* NaTl2InBr4 [P2/m]: hybrid DFT (HSE06) calculated electronic band gap 1.92 eV
* Ba₃TeSe₂ [Immm, no. 71]: DFT (r2SCAN) band gap Eg neglecting spin-orbit coupling (r2SCAN) 2.10 eV
* C₁₂H₃₂Br₂CuO₁₀ [P-1, no. 2]: r²SCAN+rVV10 saturation magnetization 0.023 T
* La2PdZn3 [Pmm2]: DFT (r2SCAN) hyperbolic spectral bandwidth Δ(ħω) 0.00 eV, ⟨ε2^inter⟩ (800–2500 nm) 51
* SnGa₅Y₃O₁₄ [P321, no. 150]: DFT (r2SCAN) energy separation between the two highest valence bands 0.00 eV
* In₂CeRbCl₆ [R3, no. 146]: r²SCAN+U saturation magnetization 0.033 T
* RbSbS₂ [P-1, no. 2]: r²SCAN+rVV10 shifted to the HSE06 gap refractive index at 589 nm in a direction 12° from the a axis 2.38, principal refractive index at 589 nm (16° from b) 2.41, n (λ = 589 nm, E at 13° to c) 2.98
* Sn₂MnI₆ [P-31m, no. 162]: r²SCAN+U+rVV10 hole effective mass in the ab plane 0.69 m_e, c-axis hole effective mass 0.91 m_e